According to LDA + Landauer transport, Mn solute at the Σ5(001) twist GB in bcc Mo (substituting for Mo, 1.01 solute atoms per nm²) (remark: the same calculation in r2SCAN missed its lab check on pure metals' clean boundaries; what a magnetic solute adds depends strongly on the functional; the functionals differ on the solute's moment; may not be converged; its magnetic state is unsure) has a spin-resolved specific resistance (spin up) of 2.12 fΩ m² and a spin-down channel area-specific resistance of 2.12 fΩ m². According to LDA + Landauer transport, Co at the Σ9 (114)[1-10] symmetric tilt grain boundary in fcc Ir (substituting for Ir, 3.19 solute atoms per nm²) (remark: the same calculation in r2SCAN missed its lab check on pure metals' clean boundaries; a lower structure may exist; the functionals differ widely on the added resistance; what a magnetic solute adds depends strongly on the functional; may not be converged) has a spin-resolved specific resistance (spin up) of 1.10 fΩ m² and a spin-down channel area-specific resistance of 1.11 fΩ m².